* α-quartz SiO2(0001) with 9.7 geminal silanols per nm², ordered monolayer of the silanetriol C8H20O3Si (O-H* + R-Si(OH)3 → O-Si(OH)2R* + H2O, R = octyl): rev-vdW-DF2 (remark: not checked against measurements; the silanes aren't cross-linked; a small difference, which magnifies errors) reaction energy ΔE_r per molecule inserted into the monolayer (from 3.25 to 4.87 molecules/nm², negative if downhill) -0.9 eV
* clean (110) surface of molybdenum, inhibitor layer of N,N-dimethylaniline (bound by PhNMe2 → C8H10N* + ½ H2), 1.54 nm² supercell: r2SCAN+rVV10 (remark: this method missed its lab check on layers' densities and losses; its electronic state is in doubt) reaction energy per added molecule from 2 to 2.6 per nm² 0.64 eV